First-principles data

Task: estimate the r²SCAN+rVV10 result for a Pca2_1 ZrO2 (101) slab in vacuum (8 cation layers) (polar c axis, coverage of 1 H2O per 37 Å² on each face) (remark: not checked against measurements; it may have no barrier to the lower form; only metastable).
Answer: average M–(μ_3-OH) bond length at the P+ surface 2.31 Å and average Bader charge q_B of OH bridging 3 cations on the positively polarised face -0.72 e